First-principles data

BaSrZn2O2Se2 in P3m1, La on Ba's site
functional: r²SCAN with HSE06 band edges
E(+/0) - E_VBM: 3.11 eV
donor ionization energy (+/0): 0.03 eV